Computed values

| Crystal | Space group | Case | Method | Remark | Defect formation energy [eV] |
|---|---|---|---|---|---|
| Bi3InTe6 | Cmc21 | neutral Bi vacancy (site 1 of 2), 40-atom cell, from the pure elements | PBEsol | - | 1.5 |
| Hf2Ir5Pt | Pbam, No. 55 | neutral Ir vacancy (V_Ir) (site 3 of 3), 32-atom cell, from the pure elements | HSE06 | doubtful: it includes the strain energy of another functional's geometry | 3.6 |
| CoPTa4 | P4/mcc, No. 124 | neutral H interstitial (H_i), 24-atom cell, from the pure elements | r²SCAN | - | 0.1 |
| AlAs2In2P | P3m1, No. 156 | neutral In on the As site (In_As) (site 2 of 4), 48-atom cell, from the pure elements | AM05 | doubtful: it includes the strain energy of another functional's geometry | 2.6 |
| Co4Fe3NiPt2 | P4mm, No. 99 | neutral Ni vacancy (V_Ni), 40-atom cell, from the pure elements | r²SCAN | - | 0.8 |
| F2HLi | P63/mmc, No. 194 | neutral H vacancy (V_H), 32-atom cell, from the pure elements | SevenNet-l3i5+D3(BJ) (machine-learned potential) | - | 3.2 |
| AlNbO7Sc2 | Cm, No. 8 | neutral O vacancy (V_O) (site 4 of 5), 33-atom cell, from the pure elements | r²SCAN+D3(BJ)-ATM | - | 6.3 |
| SiO2 | Im-3m | neutral O vacancy (site 1 of 2), 24-atom cell, Si-rich | r²SCAN | - | 1.9 |
| B2O9S2 | - | neutral B vacancy (V_B) in a sheet, 52-atom cell, from the pure elements | PBEsol | - | 10.5 |
| InIrO4 | I41md, No. 109 | neutral Ir on the In site (Ir_In), 24-atom cell, from the pure elements | SCAN | doubtful: it includes the strain energy of another functional's geometry | 1.5 |
| WMo2AlN4 | P3m1 | neutral N vacancy (next to 1 Mo and 3 W), 32-atom cell, from the pure elements | HSE06 | doubtful: it includes the strain energy of another functional's geometry | 0.5 |
| Sn4Bi2P | R-3m | neutral Sn interstitial, 28-atom cell, from the pure elements | HSE06 | doubtful: it includes the strain energy of another functional's geometry | 1.1 |
| Fe3S4Tl2 | C2/m, No. 12 | neutral Fe vacancy (V_Fe) (site 1 of 2), 36-atom cell, from the pure elements | r²SCAN+rVV10 | doubtful: it includes the strain energy of another functional's geometry | -4.9 |
| Mg5Y3 | Cmmm, No. 65 | neutral Mg vacancy (V_Mg) (site 1 of 3), 32-atom cell, Y-rich | BEEF-vdW | doubtful: it includes the strain energy of another functional's geometry | 1.3 |
| Nb2Ru7Al5 | P2/m | neutral Ru vacancy (site 1 of 4), 28-atom cell, from the pure elements | SCAN | doubtful: it includes the strain energy of another functional's geometry | 2.1 |
| ScMo2Fe9 | R-3m | neutral Mo vacancy, 36-atom cell, from the pure elements | r²SCAN | doubtful: it includes the strain energy of another functional's geometry | 2.1 |
| Ti2Ni9Zn | P4/mmm | neutral Ti-on-Zn antisite, 48-atom cell, from the pure elements | PBEsol | - | -1.5 |
| AlGa7N6P2 | Cm, No. 8 | neutral Al on the Ga site (Al_Ga) (site 6 of 7), 32-atom cell, from the pure elements | HSE06 | doubtful: it includes the strain energy of another functional's geometry | -1.2 |
| MoNiAu2 | P4mm | neutral Ni-on-Au antisite (next to 8 Au and 4 Ni), 32-atom cell, from the pure elements | HSE06 | doubtful: it includes the strain energy of another functional's geometry | 0.4 |
| Ni4P4Ti5 | P-1, No. 2 | neutral Ni on the P site (Ni_P), 26-atom cell, from the pure elements | PET-OMat-S (machine-learned potential) | - | 2.8 |
| Br4I2NbRb2 | I4/mmm, No. 139 | neutral I vacancy (V_I), 36-atom cell, from the pure elements | r²SCAN | doubtful: a missing or small moment may come from starting with too little spin, or none | 2.2 |
| ClF2GeRb | P21/m, No. 11 | neutral Rb vacancy (V_Rb), 40-atom cell, from the pure elements | HSE06 | doubtful: it includes the strain energy of another functional's geometry | 5.0 |
| MgPd4Zn2Ga | P4/mmm | neutral Ga-on-Zn antisite (next to 4 Mg and 8 Pd), 32-atom cell, from the pure elements | HSE06 | doubtful: it includes the strain energy of another functional's geometry | -0.1 |
| Al6As5Sb | Pmm2, No. 25 | neutral Sb on the As site (Sb_As) (site 2 of 3), 72-atom cell, from the pure elements | HSE06 | doubtful: it includes the strain energy of another functional's geometry | 0.9 |